Computed values

According to r2SCAN with spin–orbit coupling, Bi2Te7Cl8 (space group P-1) has a hole-band spin splitting of 0.00 meV, a spin-splitting parameter α of the valence band of 0.00 eV Å, a conduction-band spin splitting of 0.00 meV and a spin-splitting parameter α of the conduction band of 0.00 eV Å. According to r2SCAN+rVV10, SbPF6 (space group Pm) has an average Bader volume per Sb atom of 19.4 Å^3, an average Bader volume per P atom of 13.6 Å^3 and an average Bader volume per F atom of 15.8 Å^3. At the r2SCAN shifted to the HSE06 gap level, AgCuCd2F8 (space group P-1) shows a long-wavelength refractive index of 1.65, an ε_inf of 2.71, a real part of the complex refractive index at 589 nm of 1.68, an optical anisotropy Δn in the long-wavelength limit of 0.156, a birefringence value (Δn) at λ = 589 nm of 0.181 and a Vd of 25. According to r2SCAN+rVV10 shifted to the HSE06 gap, BaCaSiS4 (space group P2_1/m) has a lowest photon energy with direct absorption coefficient α_dir ≥ 1 μm⁻¹ of 4.33 eV, a calculated offset of the absorption onset above the band gap of 0.72 eV, a lowest photon energy with direct absorption coefficient α_dir ≥ 10 μm⁻¹ of 4.82 eV, a linear absorption coefficient (direct transitions, 589 nm) of 0.00 per μm and a photovoltaic efficiency limit of a 0.5 μm film from direct optical transitions of 0.0 %. At the r2SCAN+rVV10 level, CsCdPuSe3 (space group Cmcm) shows a convex hull distance ΔE_hull of 0.0 meV per atom, a cohesion energy of 3.80 eV/atom, a volumetric mass density of 6.27 g/cm3 and a ΔHf (incl. SOC) of -1.467 eV/atom. According to r2SCAN, Y3Rh3Ga8 (space group Immm) has a resistivity–mean free path product along the worst axis of 30.9 ×10⁻¹⁶ Ω m². At the r2SCAN level, SrSnS3 (space group Cmcm) shows a volume of 23.1 A^3/atom. According to r2SCAN+rVV10, 237Np Mössbauer spectroscopy of Rb4Np3PuSe8 (space group R-3m) has a δIS (Np, rel. to NpAl2) of 24 mm/s.